formula  symmetry  method  result
Ba3Zn2Bi2Sb2  C2/m  r2SCAN+rVV10  volume per atom 34 Å³/atom
TiCuAl  #63  r2SCAN meta-GGA  lightness in the CIE L*a*b* color space 76; CIELAB a* 2; colour coordinate b* 1; CIELAB chroma C* 2